With HSE06, we obtain for Cs2Rb2OIBr (space group I4mm, no. 107) (remark: doubtful: it includes the strain energy of another functional's geometry) a mixing enthalpy with respect to I4/mmm Cs2Rb2OBr2 and I4/mmm Cs2Rb2OI2 of 2.606 meV/atom.